MgBe2H6 (F222) by r2SCANh → magnetic moment per atom 0.00 μB per atom
rhombohedral Gd₃Rb₂AsS₄ (R3m) by PBE → atomic volume 28.0 Å^3/atom
cubic Pd₂YLi (Fm-3m) by PBE → E_f -0.68 eV/atom
orthorhombic ReK₂N₃ (Cmcm) by r2SCAN+rVV10 → E_f -0.38 eV/atom
La3Pd2Au2Zn4 (Immm) by r2SCAN → E_f -0.72 eV/atom
cubic NbB₆ (Pm-3m) by PBE → max. atomic moment 1.94 Bohr magnetons, saturation magnetisation μ_0M_s 0.00 T, absolute DOS spin polarization at E_F 0.0 %, energy gain of the FM state over the most stable alternative spin configuration -20 meV per magnetic atom
chalcopyrite copper aluminum diselenide by r2SCAN → shear modulus 32 GPa, E 83 GPa
cubic VCsF₃ by r2SCAN → max. atomic moment 2.31 Bohr magnetons, saturation magnetisation μ_0M_s 0.00 T, energy gain of the FM state over the most stable alternative spin configuration -34 meV per magnetic atom
trigonal Sr₂BaAs₂ (P-3m1), compare: mixture by PBEsol against the same mixture → E(compound) − E(competing-phase mixture) in PBEsol 15 meV/atom
orthorhombic lanthanum sulfide iodide (Pnma) by PBE → E_f -1.88 eV/atom
RbNaIn2Te4 (P4/nbm) by HSE06 → computed E_g (direct) 1.67 eV
hexagonal Re₃Ta₃K₂Se₆ (P-6) by HSE06 → computed E_gap 1.12 eV
A15 PdV₃ by PBE → density 7.73 g/cc, ΔE vs. competing phases -25 meV/atom, cohesive energy 5.10 eV/atom, electronic DOS g(E_F) 1.72 per eV per atom
tetragonal MnLiSb (P4₂22) by r2SCAN → atomic volume 22.3 Å^3/atom
rhombohedral ordered EuSb₀.₅As₀.₅ (R-3m) by r2SCAN → density 6.81 g/cc, ΔE vs. competing phases 69 meV/atom, cohesive energy 3.64 eV/atom, electronic DOS g(E_F) 1.33 per eV per atom
rhombohedral Cu₄Pt₄Pd₃ (R-3m) by r2SCAN → atomic volume 14.0 Å^3/atom
triclinic Ni₃O₆H₂ (P-1) by r2SCAN+rVV10 → max. atomic moment 0.87 Bohr magnetons, saturation magnetisation μ_0M_s 0.24 T, absolute DOS spin polarization at E_F 100 %, energy gain of the FM state over the most stable alternative spin configuration 4 meV per magnetic atom
Li2ZnGeSe4 (Pc) by HSEsol → E_f -0.90 eV/atom
tetragonal AuFeCs₂F₆ (I4/mmm) by r2SCAN+U → density 5.58 g/cc, ΔE vs. competing phases 92 meV/atom
tetragonal CoMnLuSi₂ (I-4m2) by r2SCAN → density 7.74 g/cc, ΔE vs. competing phases 30 meV/atom, cohesive energy 4.98 eV/atom, electronic DOS g(E_F) 0.43 per eV per atom
rhombohedral Ni₇Ti₃B₂ (R-3m), non-spin-polarized by r2SCAN → density 7.21 g/cc, cohesive energy 5.29 eV/atom, electronic DOS g(E_F) 1.134 per eV per atom
rhombohedral Zn₄NdSbAs₃ (R3m) by r2SCAN → E_f -0.52 eV/atom
orthorhombic Al₄NiEu (Cmcm) by r2SCAN → max. atomic moment 6.70 Bohr magnetons, saturation magnetisation μ_0M_s 0.00 T, absolute DOS spin polarization at E_F 0.0 %, energy gain of the FM state over the most stable alternative spin configuration -26 meV per magnetic atom
Cs3AgI4 (I-43m) by HSEsol → E_f -1.33 eV/atom